DFT results

A neutral tantalum-site vacancy in TaGe₂ (P3₂12, trigonal) (cell size N_atoms = 27) was studied in r²SCAN, where its mean outward shift of the defect site's first shell of neighbours equals -0.058 Å and its largest shift of a host atom equals 0.148 Å.
Neutral antisite ruthenium on the nickel sublattice in Ru₃NiAl₄ (I4/mmm, tetragonal) (cell size N_atoms = 32) was studied in r²SCAN, where its mean outward shift of the defect site's first shell of neighbours equals -0.013 Å and its largest shift of a host atom equals 0.043 Å.
A neutral antimony-site vacancy (5-fold site) in La₂Pd₄AgSb₃ (P4̄m2, tetragonal) (cell size N_atoms = 30) was studied in r²SCAN, where its mean outward shift of the defect site's first shell of neighbours equals -0.621 Å and its largest shift of a host atom equals 1.598 Å.
Within r²SCAN, neutral antisite tungsten on the niobium sublattice in Ta₂NbW₅ (Pmm2, orthorhombic) (cell size N_atoms = 32) is found to have a mean outward shift of the defect site's first shell of neighbours of -0.010 Å and a largest shift of a host atom of 0.024 Å.
Within r²SCAN, a neutral aluminum-site vacancy (8-fold site) in HfTiCo₂Cu₂Al₂ (P4̄m2, tetragonal) (cell size N_atoms = 32) is found to have a mean outward shift of the defect site's first shell of neighbours of -0.020 Å and a largest shift of a host atom of 0.054 Å.
Neutral antisite gallium on the silicon sublattice in Sc₃NiGa₃Si₂ (P31m, trigonal) (cell size N_atoms = 27) was studied in r²SCAN, where its mean outward shift of the defect site's first shell of neighbours equals 0.010 Å and its largest shift of a host atom equals 0.017 Å.
A neutral oxygen-site vacancy (next to 1 O) in Ag₆TeO₈ (R3̄, rhombohedral) (cell size N_atoms = 30) was studied in r²SCAN, where its mean outward shift of the defect site's first shell of neighbours equals -0.665 Å and its largest shift of a host atom equals 0.665 Å.
Within r²SCAN, a neutral copper-site vacancy (site 4 of 6) in Cu₁₁Ga₃ (Pm, monoclinic) (cell size N_atoms = 28) is found to have a mean outward shift of the defect site's first shell of neighbours of -0.022 Å and a largest shift of a host atom of 0.091 Å.
A neutral iodine-site vacancy (next to 1 Cs, 3 In and 2 K) in CsKIn₂I₄ (P2/m, monoclinic) (cell size N_atoms = 32) was studied in HSE, where its mean outward shift of the defect site's first shell of neighbours equals -0.175 Å and its largest shift of a host atom equals 0.879 Å.
A neutral As vacancy (next to 6 Ca and 3 Cu) in CaCuAs (P31m) (27-atom cell) was studied in r²SCAN, where its mean outward shift of the defect site's first shell of neighbours equals 0.018 Å and its largest shift of a host atom equals 0.240 Å.
A neutral rhodium-site vacancy in MnRh (Pm3̄m, cubic) (cell size N_atoms = 32) was studied in GGA-PBEsol, where its mean outward shift of the defect site's first shell of neighbours equals -0.096 Å and its largest shift of a host atom equals 0.096 Å.
Within r²SCAN, neutral antisite copper on the tellurium sublattice (6-fold site) in CaLaCuTe₃ (Cmcm, orthorhombic) (cell size N_atoms = 36) (remark: doubtful: the result may have an error that comes from the set-up or the analysis) is found to have a mean outward shift of the defect site's first shell of neighbours of -0.155 Å.
Neutral antisite titanium on the barium sublattice in BaTiO₃ (Amm2, orthorhombic) (cell size N_atoms = 30) was studied in r²SCAN, where its mean outward shift of the defect site's first shell of neighbours equals -0.052 Å and its largest shift of a host atom equals 0.282 Å.
Within r²SCAN, a neutral lanthanum-site vacancy (next to 8 La and 4 Sn) in La₆SnGe (P4/mmm, tetragonal) (cell size N_atoms = 32) is found to have a mean outward shift of the defect site's first shell of neighbours of -0.143 Å and a largest shift of a host atom of 0.255 Å.
Within r²SCAN, neutral antisite indium on the zirconium sublattice (site 1 of 2) in Zr₃In (I4/mmm, tetragonal) (cell size N_atoms = 36) is found to have a mean outward shift of the defect site's first shell of neighbours of 0.008 Å and a largest shift of a host atom of 0.064 Å.
Neutral antisite arsenic on the aluminum sublattice (site 2 of 3) in Al₆PAs₅ (P4̄m2, tetragonal) (cell size N_atoms = 48) was studied in GGA-PBEsol, where its mean outward shift of the defect site's first shell of neighbours equals 0.130 Å and its largest shift of a host atom equals 0.133 Å.
A neutral selenium-site vacancy in WMo₃S₆Se₂ (Imm2, orthorhombic) (cell size N_atoms = 24) was studied in r²SCAN+D3(BJ), where its mean outward shift of the defect site's first shell of neighbours equals -0.062 Å and its largest shift of a host atom equals 0.072 Å.
A neutral Pt vacancy in Co2PtNi (P4/mmm) (32-atom cell) was studied in r²SCAN, where its mean outward shift of the defect site's first shell of neighbours equals -0.069 Å and its largest shift of a host atom equals 0.073 Å.
Within r²SCAN, a neutral hafnium-site vacancy in HfTa₃C₂ (P6₃/mmc, hexagonal) (cell size N_atoms = 48) is found to have a mean outward shift of the defect site's first shell of neighbours of -0.018 Å and a largest shift of a host atom of 0.071 Å.
A neutral gallium-site vacancy (site 2 of 4) in Ga₄Se₃S (Pmc2₁, orthorhombic) (cell size N_atoms = 32) was studied in r²SCAN+D3(BJ), where its mean outward shift of the defect site's first shell of neighbours equals -0.228 Å and its largest shift of a host atom equals 1.351 Å.
Within HSE, a neutral hydrogen-site vacancy in KPO₂H₂ (C2/c, monoclinic) (cell size N_atoms = 24) is found to have a mean outward shift of the defect site's first shell of neighbours of -0.018 Å and a largest shift of a host atom of 0.058 Å.
Within r²SCAN, neutral antisite hafnium on the tantalum sublattice (next to 4 Hf, 4 Si and 7 Ta) in HfTa₃Si₂ (Fmm2, orthorhombic) (cell size N_atoms = 36) is found to have a mean outward shift of the defect site's first shell of neighbours of 0.014 Å and a largest shift of a host atom of 0.049 Å.
A neutral oxygen-site vacancy (site 3 of 4) in WTi₂IrO₈ (Cmm2, orthorhombic) (cell size N_atoms = 24) was studied in r²SCAN, where its mean outward shift of the defect site's first shell of neighbours equals -0.028 Å and its largest shift of a host atom equals 0.469 Å.
Within r²SCAN, neutral antisite zinc on the nickel sublattice (site 3 of 5) in NbNi₁₄Zn (P4/mmm, tetragonal) (cell size N_atoms = 32) is found to have a mean outward shift of the defect site's first shell of neighbours of 0.029 Å and a largest shift of a host atom of 0.039 Å.